DFT results

(02-21)-oriented rhombohedral Hf2NiAl3 surface in R-3m | DFT-r2SCAN (remark: on (02−21), C next to Al, Hf and Ni, O to Hf) | barrier to splitting adsorbed CO in r2SCAN: 0.55 eV | transition-state energy for splitting CO in r2SCAN: -1.809 eV